Q: What does r²SCAN+U give for CoSnP2O8 [P21/m]?
A: The elastic constant C11 is 114 GPa, the elastic constant C12 is 14.3 GPa, the elastic constant C13 is 30.1 GPa, the elastic constant C22 is 141 GPa, the elastic constant C23 is 3.4 GPa and the elastic constant C33 is 109 GPa.